Calculated properties

Task: estimate the r2SCAN+rVV10 result for one Ar atom in amorphous Si2N2O (at one cell's lowest site, centred 2.67 Å from the nearest atom of the undisturbed glass, closest contact Ar to O 2.79 Å, at rest) (remark: a learned potential made the glass).
Answer: Bader charge on Ar -0.01 e, maximum displacement d_max of any glass atom 0.12 Å and strain energy of the glass network 0.07 eV

Q: What does DFT (r2SCAN) give for an In atom (bonded to 5 O at 2.04 to 2.21 Å) in amorphous InGaZnO4 of low density (5.53 g/cm³) (defect-free, quenched sample 7) (remark: such values missed their lab check, which had only other elements; a learned potential made the glass)?
A: The ¹¹⁵In quadrupole coupling C_Q (eQV_zz/h) is 261 MHz and the EFG tensor asymmetry is 0.61.

Q: What does r2SCAN+rVV10 give for pseudomorphic ruthenium on vanadium (110)?
A: The lower principal misfit strain (positive if stretched) (against its own hcp (0001)) is -9.9 %, the higher principal misfit strain (positive if stretched) (against its own hcp (0001)) is 10.3 % and the biaxial strain ε vs. bcc (110) at equal volume per atom (tensile > 0) is -0.6 %.

Q: What does harmonic transition-state theory on rev-vdW-DF2 give for CH3C(CH2)(CH3)N(ads) → CH3C(CH2)CH3(ads) + N(ads) on the Mo(110) surface (remark: this method missed its lab check on barriers)?
A: The lg(k_fwd/s⁻¹) at 200 °C is 6.8, the lg(k_fwd/s⁻¹) at 300 °C is 8.0, the lg(k_fwd/s⁻¹) at 400 °C is 8.8 and the log10 of the reverse rate constant in s⁻¹ at 300 °C, per site at unit coverages is 3.5.

Task: estimate the rev-vdW-DF2 result for atomic O on the Al/Rh-terminated RhAl(110) surface (the most weakly bound atom of an adsorbed layer of 10.6 O atoms/nm² (8 per cell), with the others left on the surface, most stable site) (remark: the layer reconstructs the surface, and other reconstructions may be lower).
Answer: O local vibrational mode (LVM) frequency, lowest of three, host frozen 243 cm⁻¹, second lowest of the three O normal-mode frequencies in a rigid host 277 cm⁻¹ and highest of the three vibrational frequencies of O (host atoms fixed) 731 cm⁻¹

Task: estimate the r2SCAN ΔSCF result for an O atom (of a hydroxyl; neighbours Zn at 1.98 Å (which has 3 O), Zn at 2.05 Å (5 O), Ga at 2.26 Å (4 O); H at 1.033 Å; 1.03 Å from the defect) at interstitial H (charge -1; as a hydroxyl; nearest metals Zn at 2.3 Å, Zn at 2.4 Å, Ga at 2.6 Å, Ga at 2.6 Å and Ga at 2.9 Å) in amorphous Ga-Zn oxide (Ga:Zn = 1:2) (remark: a learned potential made the glass; metals trap two of the electrons, and in HSE06 such forms are almost never as stable as charge +1; without the cell's charged background, about 0.2 eV higher per unit of positive charge).
Answer: O 1s BE shift vs. mean O BE of the defect-free film 0.02 eV

Task: estimate the hybrid DFT (HSE06) result for an O vacancy near the interface of SiO2 on Si0.75Ge0.25(001) strained to Si (4.5 Å into the amorphous SiO2 from interface 2, at a site bonded to 2 Si) (remark: one site in one model).
Answer: total spin moment in charge state +1 1 Bohr magnetons, R_min(Si-Si) across the vacancy (charge +1) 4.48 Å and largest atomic Hirshfeld spin population, on Si, charge state +1 0.69 Bohr magnetons

Task: estimate the PBE0-D3(BJ)/SMD//B3LYP-D4 with no outer waters result for the aqueous complexation reaction [Ru(H2O)6]³⁺ + NO2⁻ = [Ru(NO2)(H2O)5]²⁺ + H2O (ligand, in any protonation state: nitrite) (remark: the same calculation in ωB97M-V/SMD missed its lab check; the method's mean absolute error on like measurements is 8.8 log units).
Answer: log K for binding at 25 °C 18.1